## SnPbSi6C4Ge4 (Amm2)
HSE06 hybrid DFT results
remark: doubtful: it includes the strain energy of another functional's geometry
E_mix (ref. SnSi3C2Ge2 and PbSi3C2Ge2, both Fmm2): 3.301 meV/atom